[TASK on r2SCAN geometries] 4H-SiC:Mn (P63mc, 1.56% of Si sites, [Mn] = 7.6×10²⁰ cm⁻³), neutral dopant in a periodic supercell, quasi-cubic site with 4 C neighbors, undoped r2SCAN lattice parameters, 3m site symmetry, without SOC (remark: not checked against measurements; another form is close in energy, and other methods may prefer it): mean energy of the lowest minority-spin Mn d level in the conduction band above the valence band edge = 3.30 eV, minimum energy of the lowest spin-minority Mn d level in the CB, measured from the valence band maximum = 3.00 eV, lowest minority-spin Mn d CB resonance, upper edge above Ev = 3.50 eV, filling of the lowest minority-spin manganese d level in the conduction band = 0.0 %, fraction on Mn of the lowest Mn d level in the minority-spin conduction band = 71 %
[r2SCAN on r2SCAN+rVV10 geometries] hydroxylated monoclinic HfO2(-111) surface (2.3 terminal OH/nm², 2.3 bridging OH/nm²), surface O atom (bonded to 2 H and Hf; donating 2 H bonds to I; 0.1 Å above the adsorbate-free surface's top heavy atom) beside reacted SiI4 (split into I3Si (on Hf and O) and I (on Hf)), coverage = 0.76/nm2 (remark: other products may be lower): ground-state QTAIM charge of O = -1.33 e, atoms-in-molecules (AIM) charge on O with the core vacancy present and its charge counted = -0.92 e
[r2SCAN+rVV10] non-crystalline Si3N4 with surface concentrations [NH2] = 4.3 nm⁻² and [NH] = 4.3 nm⁻², etch step (*N)2(*NH)Si(OH) + H2O(g) → (*N)(*NH)Si(OH)2 + *NH (H2O breaking the Si-N back bond (to *N)), Si site with initial bond lengths Si-O 1.64 Å and Si-N 1.71, 1.79, 1.86 Å, breaking the 1.86 Å bond, 1.16 nm² cell (remark: not checked against measurements; its edge-sharing tetrahedra may be unusually reactive; one patch of a glass that a learned potential made; one site of one small amorphous model; the surface is metastable, as it has a lower form): ΔE_rxn from isolated reactants to product = -1.94 eV
[rev-vdW-DF2] the reaction CH3OH* → CH3O* + H* on Ir(111) precovered with 1.9 acac per nm², 1.61 nm² cell, acac: acetylacetonate (remark: not checked against measurements): reaction energy for separately adsorbed reactants and products = 0.12 eV